First-principles data

We ran r2SCAN+rVV10 on the etch step (*O)2SiF(OH) + HF(g) + NH3(g) → (*O)SiF2(OH) + *OH + NH3(g) (HF breaking the Si-O back bond, with NH3 as the proton's relay) on SiO2(0001) (α-quartz) with a surface hydroxyl density of 9.7 nm⁻² in the form of geminal silanols (1.44 nm² slab cell) (remark: this method missed its lab check on barriers) and found that its activation energy from the adsorbed state is 1.17 eV, its energy of the transition state relative to the isolated reactants is -0.29 eV, its reverse activation energy from an intermediate is 0.58 eV and its effective barrier including desorption, defined as the largest rise from any state to a later state is 1.17 eV.